Calculated properties

In2SiGeO7 in Imma / DFT (PBE) / ΔE_f -1.84 eV per atom
SiGeO4 in Cmmm, (100) facet, 6.1 Å thick layer / optB88-vdW / electron affinity (EA) 5.45 eV
PtCuAl4 in R-3m, neutral Al vacancy (10-fold site), 24-atom cell / DFT (LDA) / N(E) within ~0.4 eV of E_F 0.352 states/eV per atom
MoW3Se6Te2 in Pm / PBE+D3(BJ) / lattice constant a 5.758 Å / length of lattice vector b 3.329 Å / length of lattice vector c 13.09 Å